Computed values

monoclinic In$_3$Ga$_2$Bi$_2$ [C2/m, no. 12] by PBEsol => min. optical phonon freq. at Γ (imag. as negative) 24.82 1/cm